First-principles data

Crystal; Space group; System; Functional; Remark; Result
tetragonal zirconium trialuminide (Al3Zr); No. 139; stoichiometric crystal, D023 structure; r2SCAN + transition-state theory with r2SCAN vibrations; "this method missed its lab check on diffusion in compounds; a lower path may exist"; "Arrhenius activation energy at 300 °C of the net-transport (not tracer) diffusivity of Zr (in the basal plane) 4.41 eV; log10 of the net-transport (not tracer) diffusivity of Zr in cm²/s at 100 °C (in the basal plane) -60.5; log10 of the net-transport (not tracer) diffusivity of Zr in cm²/s at 300 °C (in the basal plane) -39.7; log10 of the net-transport (not tracer) diffusivity of Zr in cm²/s at 400 °C (in the basal plane) -33.9; prefactor of the net-transport (not tracer) diffusivity of Zr (in the basal plane) 0.1 cm²/s; activation volume of the net-transport (not tracer) diffusivity of Zr (in the basal plane) 1.56 atomic volumes"
orthorhombic zirconium monosilicide (ZrSi); No. 63; 0.2 at.% excess Si; r2SCAN + transition-state theory with r2SCAN vibrations; "this method missed its lab check on diffusion in compounds; a lower path may exist"; "Arrhenius activation energy at 300 °C of the net-transport (not tracer) diffusivity of Zr (along b) 3.66 eV; log10 of the net-transport (not tracer) diffusivity of Zr in cm²/s at 100 °C (along b) -54.1; log10 of the net-transport (not tracer) diffusivity of Zr in cm²/s at 300 °C (along b) -36.8; log10 of the net-transport (not tracer) diffusivity of Zr in cm²/s at 400 °C (along b) -32.1; prefactor of the net-transport (not tracer) diffusivity of Zr (along b) 2e-05 cm²/s; activation volume of the net-transport (not tracer) diffusivity of Zr (along b) 1.28 atomic volumes"
orthorhombic ZrAl; No. 63; 0.2 at.% excess Zr; RPBE + transition-state theory with r2SCAN vibrations; "the same calculation in r2SCAN missed its lab check on diffusion in compounds; a lower path may exist"; "Arrhenius activation energy at 300 °C of the net-transport (not tracer) diffusivity of Zr (along b) 3.17 eV; log10 of the net-transport (not tracer) diffusivity of Zr in cm²/s at 100 °C (along b) -46.9; log10 of the net-transport (not tracer) diffusivity of Zr in cm²/s at 300 °C (along b) -32.0; log10 of the net-transport (not tracer) diffusivity of Zr in cm²/s at 400 °C (along b) -27.8"
tetragonal dizirconium silicide (Zr2Si); No. 140; 0.2 at.% excess Zr; r2SCAN + transition-state theory with r2SCAN vibrations; "this method missed its lab check on diffusion in compounds; a lower path may exist"; "Arrhenius activation energy at 300 °C of the net-transport (not tracer) diffusivity of Zr (along c) 2.22 eV; log10 of the net-transport (not tracer) diffusivity of Zr in cm²/s at 100 °C (along c) -34.1; log10 of the net-transport (not tracer) diffusivity of Zr in cm²/s at 300 °C (along c) -23.5; log10 of the net-transport (not tracer) diffusivity of Zr in cm²/s at 400 °C (along c) -20.6; prefactor of the net-transport (not tracer) diffusivity of Zr (along c) 0.0001 cm²/s; activation volume of the net-transport (not tracer) diffusivity of Zr (along c) 0.36 atomic volumes"